Relaxed structures from a DFT study of Ga on As's site next to N on As's site in GaAs (F-43m)

They can include metastable forms, forms that only their symmetry keeps from distorting, and reference structures, such as a clean host or a free molecule. Many lattices were held, and may come from another functional. Learned potentials proposed many of the starting structures, and made any amorphous part.

A supercell with the defect (106 As, 109 Ga and 1 N atoms, charge +1, net moment 1 μB), relaxed in HSE06:
216
Lattice="0 0 -17.0037 17.0042 0 0 0 -17.0043 0" pbc="T T T"
Ga 5.611 -16.973 -16.969
Ga 2.825 -14.171 -16.991
Ga 8.491 -14.167 -17.001
Ga 14.208 -14.206 -17.002
Ga 5.665 -11.341 -17.002
Ga 2.846 -8.499 -16.997
Ga 8.518 -8.52 -16.995
Ga 11.35 -5.672 -16.996
Ga -0.001 -5.631 -16.991
Ga 8.523 -2.865 -16.976
Ga 14.181 -2.833 -16.996
As 1.405 -15.655 -15.664
As 1.463 -4.155 -15.704
As 4.145 -1.419 -15.671
As 15.662 -1.41 -15.668
As 7.076 -15.582 -15.583
As 12.761 -15.593 -15.593
As 4.247 -12.753 -15.586
As 9.92 -12.757 -15.588
As 15.592 -12.755 -15.594
As 1.418 -9.915 -15.589
As 7.086 -9.926 -15.586
As 12.759 -9.917 -15.59
As 4.271 -7.077 -15.598
As 9.924 -7.086 -15.585
As 15.594 -7.071 -15.591
As 7.088 -4.264 -15.578
As 12.758 -4.247 -15.586
As 9.921 -1.414 -15.583
Ga 2.824 -16.989 -14.18
Ga 5.663 -14.163 -14.164
Ga 11.339 -14.176 -14.171
Ga 17.002 -14.212 -14.217
Ga 2.83 -11.337 -14.17
Ga 8.505 -11.34 -14.166
Ga 14.175 -11.337 -14.172
Ga 0.004 -8.492 -14.176
Ga 5.67 -8.507 -14.167
Ga 11.342 -8.503 -14.167
Ga 8.512 -5.671 -14.158
Ga 14.173 -5.665 -14.169
Ga 2.846 -5.619 -14.234
Ga 0.014 -2.827 -14.201
Ga 5.611 -2.838 -14.234
Ga 11.343 -2.832 -14.167
Ga 8.491 -0.004 -14.171
Ga 14.219 -0.001 -14.218
As 4.246 -15.585 -12.757
As 9.915 -15.592 -12.756
As 15.591 -15.591 -12.764
As 1.408 -12.778 -12.781
As 12.753 -12.753 -12.756
As 4.248 -9.921 -12.752
As 9.92 -9.919 -12.752
As 15.592 -9.914 -12.759
As 1.429 -7.05 -12.793
As 7.085 -7.087 -12.751
As 12.756 -7.082 -12.752
As 4.242 -4.241 -12.768
As 15.601 -4.242 -12.773
As 1.416 -1.413 -12.766
As 7.046 -1.426 -12.791
As 12.781 -1.409 -12.78
As 7.084 -12.753 -12.748
As 9.924 -4.246 -12.749
Ga 2.83 -8.488 -11.354
Ga 0.007 -5.66 -11.352
Ga 8.485 -2.83 -11.354
Ga 2.824 -14.171 -11.34
Ga 8.499 -14.175 -11.332
Ga 14.171 -14.172 -11.342
Ga 0.001 -11.344 -11.35
Ga 5.663 -11.338 -11.33
Ga 11.336 -11.337 -11.336
Ga 8.502 -8.504 -11.333
Ga 14.174 -8.5 -11.336
Ga 5.662 -5.664 -11.346
Ga 11.339 -5.665 -11.332
Ga 2.828 -2.829 -11.345
Ga 14.179 -2.827 -11.346
Ga -0.001 -0.002 -11.342
Ga 5.658 -0.004 -11.347
Ga 11.344 -0.003 -11.348
As 1.412 -15.588 -9.921
As 7.073 -15.597 -9.92
As 12.751 -15.589 -9.921
As 4.243 -12.761 -9.917
As 9.916 -12.754 -9.919
As 15.588 -12.752 -9.922
As 1.416 -9.915 -9.922
As 7.083 -9.92 -9.917
As 12.753 -9.917 -9.92
As 4.245 -7.08 -9.923
As 9.919 -7.083 -9.918
As 15.595 -7.074 -9.926
As 1.414 -4.245 -9.924
As 7.078 -4.246 -9.923
As 12.758 -4.243 -9.921
As 4.243 -1.415 -9.923
As 9.912 -1.418 -9.921
As 15.586 -1.414 -9.92
Ga 5.66 -14.179 -8.497
Ga 11.332 -14.171 -8.503
Ga 17.001 -14.171 -8.502
Ga 2.824 -11.348 -8.496
Ga 8.499 -11.339 -8.5
Ga 14.17 -11.333 -8.505
Ga 0.001 -8.486 -8.496
Ga 5.662 -8.501 -8.507
Ga 11.336 -8.501 -8.501
Ga 2.822 -5.668 -8.508
Ga 8.498 -5.666 -8.508
Ga 14.174 -5.662 -8.504
Ga 0.003 -2.826 -8.504
Ga 5.66 -2.83 -8.509
Ga 11.345 -2.824 -8.493
Ga 2.821 -0.007 -8.505
Ga 8.486 -0.003 -8.492
Ga 14.166 0 -8.501
As 4.228 -15.596 -7.075
As 9.91 -15.592 -7.082
As 15.579 -15.583 -7.087
As 1.416 -12.778 -7.061
As 7.077 -12.759 -7.083
As 12.748 -12.75 -7.087
As 4.248 -9.923 -7.088
As 9.916 -9.918 -7.084
As 15.589 -9.913 -7.086
As 1.408 -7.051 -7.056
As 7.084 -7.085 -7.085
As 12.756 -7.081 -7.087
As 9.919 -4.254 -7.082
As 4.24 -4.246 -7.094
As 15.585 -4.233 -7.085
As 1.408 -1.41 -7.075
As 7.046 -1.418 -7.053
As 12.774 -1.419 -7.058
Ga 16.986 -16.993 -5.662
Ga 8.492 -14.176 -5.665
Ga 14.162 -14.167 -5.672
Ga 5.66 -11.344 -5.665
Ga 11.331 -11.335 -5.666
Ga 17 -11.338 -5.671
Ga 2.818 -8.512 -5.68
Ga 8.5 -8.505 -5.663
Ga 14.172 -8.496 -5.666
Ga 5.64 -5.678 -5.692
Ga 11.348 -5.665 -5.661
Ga 2.816 -2.856 -5.674
Ga 8.507 -2.822 -5.673
Ga 11.334 0.001 -5.669
Ga 5.618 -16.998 -5.63
Ga 2.825 -14.209 -5.621
Ga 16.986 -5.617 -5.634
Ga 14.212 -2.828 -5.623
As 12.745 -15.584 -4.254
As 15.579 -12.749 -4.256
As 4.255 -7.101 -4.258
As 9.924 -7.084 -4.251
As 1.396 -15.644 -4.189
As 7.062 -15.597 -4.236
As 4.236 -12.759 -4.243
As 9.91 -12.757 -4.248
As 1.415 -9.92 -4.249
As 7.081 -9.924 -4.25
As 12.753 -9.916 -4.25
As 15.591 -7.068 -4.242
As 7.081 -4.296 -4.241
As 12.763 -4.24 -4.242
As 1.379 -4.147 -4.179
As 4.109 -1.408 -4.161
As 9.915 -1.421 -4.239
As 15.644 -1.402 -4.185
Ga 5.857 -2.61 -3.026
Ga 2.759 -5.71 -2.926
Ga 8.508 -16.993 -2.835
Ga 14.169 -16.989 -2.84
Ga 5.607 -14.212 -2.828
Ga 11.334 -14.17 -2.835
Ga 16.987 -14.166 -2.839
Ga 2.825 -11.338 -2.825
Ga 8.488 -11.35 -2.827
Ga 14.167 -11.337 -2.835
Ga 5.673 -8.51 -2.822
Ga 11.353 -8.49 -2.826
Ga 16.998 -8.504 -2.841
Ga 8.525 -5.691 -2.798
Ga 14.223 -5.609 -2.827
Ga 11.348 -2.828 -2.823
Ga 0.178 -2.574 -2.617
Ga 2.561 -0.155 -2.603
As 4.155 -15.651 -1.415
As 9.917 -15.586 -1.404
As 15.634 -15.634 -1.427
As 1.411 -12.758 -1.418
As 7.052 -12.782 -1.422
As 12.776 -12.779 -1.412
As 4.248 -9.921 -1.415
As 9.933 -9.933 -1.419
As 15.586 -9.917 -1.414
As 1.41 -7.076 -1.397
As 7.096 -7.103 -1.405
As 12.787 -7.052 -1.423
As 9.934 -4.251 -1.411
As 15.666 -4.158 -1.416
As 12.765 -1.412 -1.416
N 1.329 -1.319 -1.444
As 7.083 -1.402 -1.347
Ga 4.011 -4.264 -1.225
Ga 2.561 -2.492 -0.334
Ga 0.162 -0.16 -0.217
Ga 11.353 -11.351 0
Ga 0.005 -11.335 -0.003
Ga 14.176 -8.491 0
Ga 5.676 -5.641 -0.042
Ga 11.342 -0.007 0
